First-principles data

Calculations on one H sitting in an O vacancy of amorphous In-Ga oxide having In:Ga = 3:1 with hybrid DFT (HSE06) (remark: a learned potential made the glass; not checked against measurements; leaves out levels buried in the valence band; some of its traps are shallow in r2SCAN, and may ionise in a larger cell) yield a σ of the occupied KS defect level over sites, charge -1 of 0.38 eV.
Calculations on the reaction Ti-O + H2O → Ti-OH + H-O of one molecule with one Ti-O bond in TiSi2O6 glass (local environment of one typical 1.81 Å bond: 4 O around the attacked Ti, 1 Si and 1 Ti on the leaving O, whose remaining bond makes 155° with that bond) with r²SCAN+rVV10 (remark: barely checked against measurements; a learned potential made the glass; probably about 0.2 eV too low, to judge by coupled cluster on molecules; the search is unsure in glasses with a metal; the attacked bond doesn't fully break) yield a transition-state energy relative to the gas-phase molecule and pristine glass of 0.26 eV.
Calculations on the aqueous oxidation of the Si-Si bond of SiH2(OH)-Si(SiH3)2GeH3 (a cluster model of SiGe) by peracetic acid (stepwise oxidation mechanism, 3 additional explicit waters, etchant concentration 1 mol/L) with PBE0-D3(BJ)/SMD//B3LYP-D4 (remark: this method missed its lab check) yield a largest free energy barrier at 25 °C measured from the reactants or any preceding minimum of 81.4 kJ/mol and a decadic logarithm of the Eyring–Polanyi rate per bond in s⁻¹ at 25 °C with etchant at 1 mol dm⁻³ of -1.5.
With harmonic transition-state theory on optB88-vdW//rev-vdW-DF2, we obtain for Mo(NH)(PF3)* → Mo(NH)* + PF3* on the Mo/N-terminated β-Mo2N(001) surface (remark: the same calculation in rev-vdW-DF2 missed its lab check on barriers; an earlier saddle may be higher; no saddle was found on the path; further bonds break past the saddle) a log10 of the forward rate coefficient in s⁻¹ at 200 °C of 6.1, a log10 of the forward rate coefficient in s⁻¹ at 300 °C of 7.5 and a log10 of the forward rate coefficient in s⁻¹ at 400 °C of 8.4.
With transition-state theory on r²SCAN+rVV10 (no better than guessing on published processes), we obtain for the initial uptake of bis(ethylcyclopentadienyl)ruthenium after the inhibitor 1,3-dimethylimidazol-2-ylidene (100 Pa; a full layer wherever it stays) on clean Cu(111) vs. SiOCH modelled as methylated a-SiO2 with 2.8 Si-CH3/nm² and 1.4 OH/nm² (precursor pressure at the surface 10 Pa) (remark: this method missed its lab check on sticking probabilities; first steps on ideal surfaces, not a film's selectivity; one patch of a glass that a learned potential made; the limits are for a further step that takes 1 s or no time; the slab may have a lower form; this approach missed its lab check on selectivity; uptake on Cu(111) is rough; uptake on SiOCH may be too high) a minimum log10 ratio of the uptake rate on Cu(111) to that on SiOCH at 150 °C of -4.8 and an orders of magnitude by which uptake on Cu(111) is faster than on SiOCH at 150 °C, upper limit of -0.8.
With transition-state theory on optB88-vdW//r²SCAN+rVV10, we obtain for the reaction O-H* + BuCHCH2 → O-(BuCHCH2·H)* (BuCHCH2 = 1-hexene) on amorphous HfO2 with 6.7 OH per nm² (1.19 nm² cell, gas at 10 Pa) (remark: r2SCAN+rVV10 missed its lab check on sticking probabilities; includes a surface proton's move; one patch of a glass that a learned potential made; the product can fall back, so it assumes a further step that takes 1 s) a log10 of net reaction events per site per second at 150 °C, disregarding competing reactions of -11.3, a log10 of net reaction events per site per second at 250 °C, disregarding competing reactions of -10.1, a log10 of net reaction events per site per second at 350 °C, disregarding competing reactions of -10.8 and a log10 of net reaction events per site per second at 450 °C, disregarding competing reactions of -11.4.
With RPBE//rev-vdW-DF2, we obtain for the reaction CH3C(O)NC* → CH3CO* + CN* on Ir(111) (remark: not checked against measurements) a ΔE_rxn (species adsorbed separately) of 0.40 eV.
With DFT (r2SCAN), we obtain for wurtzite AlN with 33.3% La on the cation sublattice ((0001) film, equibiaxial strain -2%, one SQS realization, cell contents Al32La16N48) (remark: the same calculation in r2SCAN+rVV10 missed its lab check) an ε∞,⊥ of 5.99 and an out-of-plane optical dielectric constant (parallel to c) of 6.04.
With transition-state theory on optB88-vdW//r²SCAN+rVV10, we obtain for MoO2Cl2 adsorbed on a full inhibitor layer of CF3COOH (bound by CF3COOH → C2OF3* + O* + ½ H2; 3.9 per nm²) on pristine Mo(110) (lateral cell area: 1.54 nm²) (remark: not checked against measurements; with estimated vibrations) an Arrhenius E_des for intact molecular desorption at 400 °C of 1.50 eV, a decadic logarithm of the molecular desorption rate constant in s⁻¹ at 250 °C of 3.7, a decadic logarithm of the molecular desorption rate constant in s⁻¹ at 400 °C of 7.0 and a decadic logarithm of the molecular desorption rate constant in s⁻¹ at 550 °C of 9.0.
With binary-encounter-Bethe (BEB) theory on Hartree-Fock orbitals with an ωB97M-V threshold, we obtain for gaseous Sb(SiMe3) (name: (trimethylsilyl)antimony) (remark: not checked against measurements) a total electron impact ionisation cross-section at 50 eV of 17.4 Å², a total electron impact ionisation cross-section at 70 eV of 17.5 Å², a total electron impact ionisation cross-section at 100 eV of 16.3 Å², a total electron impact ionisation cross-section at 200 eV of 12.2 Å², a total electron impact ionisation cross-section at 500 eV of 6.82 Å² and a total electron impact ionisation cross-section at 1000 eV of 4.05 Å².
With B2GP-PLYP-D3(BJ)//ωB97X-D3(BJ), we obtain for the gas-phase dissociative electron attachment e⁻ + RhI(CO)2 → Rh(CO)2⁻ + I (remark: not checked against measurements) a 0 K thermochemical threshold energy of 0.15 eV.
Calculations on cubic CoSi2 (100) (Fm-3m, no. 225) (fluorite-type structure, 15.9 Å slab, relaxed in the 1×1 cell, cut between atomic planes 1.33 Å apart, with Co outermost on one side and Si on the other, on the side cut with Co outermost, for the outermost Co atom) with DFT (r2SCAN) (remark: r2SCAN probably overstates the clean faces' magnetism) yield a z − z_bulk (z along the outward surface normal) of -0.09 Å, a lateral displacement relative to the bulk-terminated position of 0.00 Å, a partial charge from Bader analysis of -0.74 e, a shortest cobalt-silicon distance of 2.249 Å and a magnetic moment on the atom of 0.49 μ_B.